Computed values

| Compound | Space group | Method | Result |
|---|---|---|---|
| La2Ir2Al | #71 | r2SCAN | EFG tensor eigenvalue V_zz for La -9.11 ×10²¹ V/m²; η_Q(La) 0.80; unsigned quadrupole coupling constant (QCC) of La 45.4 MHz; highest-frequency La NQR line 9.06 MHz; EFG tensor eigenvalue V_zz for Al 4.03 ×10²¹ V/m²; η_Q(Al) 0.41 |
| FrVP2S7 | #5 | r2SCAN+rVV10 | EFG tensor eigenvalue V_zz for P 3.20 ×10²¹ V/m²; η_Q(P) 0.31 |
| Ta4Nb2W3 | #164 | r2SCAN | EFG tensor eigenvalue V_zz for Nb -1.34 ×10²¹ V/m²; η_Q(Nb) 0.00; unsigned quadrupole coupling constant (QCC) of Nb 10.4 MHz; highest-frequency Nb NQR line 1.73 MHz |
| NaNb3O8 (sodium triniobate) | #72 | r2SCAN | EFG tensor eigenvalue V_zz for Na 0.70 ×10²¹ V/m²; η_Q(Na) 0.33; unsigned quadrupole coupling constant (QCC) of Na 1.75 MHz; highest-frequency Na NQR line 0.891 MHz |
| CuPt2RhO6 | #65 | r2SCAN+U | EFG tensor eigenvalue V_zz for Cu -16.6 ×10²¹ V/m²; η_Q(Cu) 0.13; unsigned quadrupole coupling constant (QCC) of Cu 88.4 MHz; highest-frequency Cu NQR line 44.3 MHz |
| Ti2NiPd | #6 | r2SCAN | EFG tensor eigenvalue V_zz for Ni -0.71 ×10²¹ V/m²; η_Q(Ni) 0.34; unsigned quadrupole coupling constant (QCC) of Ni 2.79 MHz; highest-frequency Ni NQR line 1.42 MHz; EFG tensor eigenvalue V_zz for Pd -0.90 ×10²¹ V/m²; η_Q(Pd) 0.67 |
| Au8ZnGe2 | #12 | r2SCAN | EFG tensor eigenvalue V_zz for Zn -4.91 ×10²¹ V/m²; η_Q(Zn) 0.68; unsigned quadrupole coupling constant (QCC) of Zn 14.5 MHz; highest-frequency Zn NQR line 4.04 MHz; EFG tensor eigenvalue V_zz for Ge 3.93 ×10²¹ V/m²; η_Q(Ge) 0.48 |
| BaAgIn2Ge | #44 | r2SCAN | EFG tensor eigenvalue V_zz for Ge 4.54 ×10²¹ V/m²; η_Q(Ge) 0.98; unsigned quadrupole coupling constant (QCC) of Ge 21.5 MHz; highest-frequency Ge NQR line 3.29 MHz |
| Cs3Sc2ThTe6 | #12 | r2SCAN+rVV10 | EFG tensor eigenvalue V_zz for Sc -0.39 ×10²¹ V/m²; η_Q(Sc) 0.25; unsigned quadrupole coupling constant (QCC) of Sc 2.09 MHz; highest-frequency Sc NQR line 0.445 MHz; EFG tensor eigenvalue V_zz for Th 3.90 ×10²¹ V/m²; η_Q(Th) 0.27 |
| NaGaTa(PO4)3 | #161 | r2SCAN | EFG tensor eigenvalue V_zz for P -3.53 ×10²¹ V/m²; η_Q(P) 0.53 |
| Ag2BiV3S6 | #189 | r2SCAN | EFG tensor eigenvalue V_zz for V -4.68 ×10²¹ V/m²; η_Q(V) 0.35; unsigned quadrupole coupling constant (QCC) of V 5.89 MHz; highest-frequency V NQR line 1.25 MHz |
| RbSn2(AsO4)3 | #167 | r2SCAN | EFG tensor eigenvalue V_zz for Rb -8.21 ×10²¹ V/m²; η_Q(Rb) 0.00; unsigned quadrupole coupling constant (QCC) of Rb 26.5 MHz; highest-frequency Rb NQR line 13.2 MHz; EFG tensor eigenvalue V_zz for Sn -1.35 ×10²¹ V/m²; η_Q(Sn) 0.00 |